Computed values

SG4 gives a neutral Y vacancy (next to 3 Ga, 12 Ni and 1 Y) in Y3Ni8Ga in Cm (36-atom cell) a D(E) averaged from about 0.4 eV below to about 0.4 eV above E_F of 0.837 states/eV per atom.

r²SCAN gives neutral Mn on the Ga site in cubic GaMn2W in Fm-3m, cubic (32-atom cell) a D(E) averaged from about 0.4 eV below to about 0.4 eV above E_F of 0.546 states/eV per atom, a spin polarisation in the vicinity of the Fermi level of -12.21 %, a net spin magnetisation per cell of 46.42 μB and a largest local magnetic moment (spin contribution) of 3.879 μB.

HSE12s gives a neutral S vacancy defect in tetragonal AgZr2S4 in I41/amd, tetragonal (28-atom cell) a D(E) averaged from about 0.4 eV below to about 0.4 eV above E_F of 0.366 states/eV per atom.

r2SCAN+D3(BJ)-ATM+SOC gives tetragonal GaRh2LaGe in I4mm, tetragonal a D(E) averaged from about 0.4 eV below to about 0.4 eV above E_F of 0.469 states/eV per atom.

r²SCAN gives a Cd atom occupying an In lattice site in tetragonal InZr4Ge in P4/mcc, tetragonal (12.5% Cd) (remark: doubtful) a D(E) averaged from about 0.4 eV below to about 0.4 eV above E_F of 0.795 states/eV per atom.

HSE06 predicts that a neutral N vacancy defect (site 2 of 2) in trigonal Al4N2PAs in P3m1, trigonal (32-atom cell) has a D(E) averaged from about 0.4 eV below to about 0.4 eV above E_F of 0.096 states/eV per atom.

GGA-PBEsol gives monoclinic SnHgPb2Te2Se2 in P2/m, monoclinic a D(E) averaged from about 0.4 eV below to about 0.4 eV above E_F of 0.252 states/eV per atom.

GGA-PBEsol gives a Ba atom occupying a Ca lattice site (12-fold site) in monoclinic Ga9Zn2Ca3 in C2/m, monoclinic (1 in 6) a D(E) averaged from about 0.4 eV below to about 0.4 eV above E_F of 0.349 states/eV per atom.

r²SCAN gives a Sn atom occupying a Sb lattice site in half-Heusler PdMgSb (7.69% Sn) a D(E) averaged from about 0.4 eV below to about 0.4 eV above E_F of 0.380 states/eV per atom.

r2SCAN+SOC gives a neutral Pd vacancy in Ti3VPdSi3 in Pm (32-atom cell) a D(E) averaged from about 0.4 eV below to about 0.4 eV above E_F of 0.733 states/eV per atom.

HISS gives neutral Ag on the Pt site (4-fold site) in tetragonal Sn4AgPt3Sr2 in P-4m2, tetragonal (30-atom cell) a D(E) averaged from about 0.4 eV below to about 0.4 eV above E_F of 0.341 states/eV per atom.

LDA gives a Sb atom occupying an Al lattice site in B2 AlRu (12.5% Sb) (remark: doubtful) a D(E) averaged from about 0.4 eV below to about 0.4 eV above E_F of 0.611 states/eV per atom.

optPBE-vdW gives orthorhombic NiCoFe5Mn in Immm, orthorhombic a D(E) averaged from about 0.4 eV below to about 0.4 eV above E_F of 1.144 states/eV per atom, a spin polarisation in the vicinity of the Fermi level of -8.90 % and a largest local magnetic moment (spin contribution) of 2.515 μB.

GGA-PBEsol predicts that a neutral Ga vacancy (5-fold site) in LaIrPdGa2 in P4/nmm (30-atom cell) has a D(E) averaged from about 0.4 eV below to about 0.4 eV above E_F of 0.634 states/eV per atom.

r²SCAN gives tetragonal Al4Pt4Sr3 in I-42m, tetragonal a D(E) averaged from about 0.4 eV below to about 0.4 eV above E_F of 0.423 states/eV per atom.

r²SCAN predicts that a Sb atom occupying an In lattice site in cubic InPd3 in Pm-3m, cubic (1 in 8) has a D(E) averaged from about 0.4 eV below to about 0.4 eV above E_F of 0.666 states/eV per atom.

AM05 predicts that monoclinic Ir2Ca3Si4 in C2/m, monoclinic has a D(E) averaged from about 0.4 eV below to about 0.4 eV above E_F of 0.418 states/eV per atom.

GGA-PBEsol predicts that neutral Zn on the Sn site in trigonal ordered Ba0.5Sr0.5ZnSn in P-3m1, trigonal (24-atom cell) has a D(E) averaged from about 0.4 eV below to about 0.4 eV above E_F of 0.424 states/eV per atom.

r2SCAN+D3(BJ)-ATM gives Li substituting for Zn (site 3 of 3) in Sr5Zn6 in C2/m (1 in 18) a D(E) averaged from about 0.4 eV below to about 0.4 eV above E_F of 0.797 states/eV per atom.

r2SCAN+D3(BJ) gives a neutral W vacancy (site 2 of 2) in TaW3S8 in Imm2 (24-atom cell) a D(E) averaged from about 0.4 eV below to about 0.4 eV above E_F of 0.213 states/eV per atom.

optB88-vdW predicts that a neutral Ir vacancy defect in hexagonal Co3Ir3MoW in P-6m2, hexagonal (24-atom cell) has a D(E) averaged from about 0.4 eV below to about 0.4 eV above E_F of 0.844 states/eV per atom, a spin polarisation in the vicinity of the Fermi level of 0.16 % and a largest local magnetic moment (spin contribution) of 0.625 μB.

r2SCAN+SOC predicts that monoclinic Sc8C5 in C2/m, monoclinic has a D(E) averaged from about 0.4 eV below to about 0.4 eV above E_F of 0.506 states/eV per atom.

LDA (VWN) predicts that a Mn atom occupying a Ru lattice site (site 4 of 4) in hexagonal RhRu7 in P-6m2, hexagonal (14.3% Mn) has a D(E) averaged from about 0.4 eV below to about 0.4 eV above E_F of 0.960 states/eV per atom.

HSE12s predicts that a neutral Ni vacancy defect in trigonal NiSe in P-3m1, trigonal (36-atom cell) has a D(E) averaged from about 0.4 eV below to about 0.4 eV above E_F of 0.604 states/eV per atom.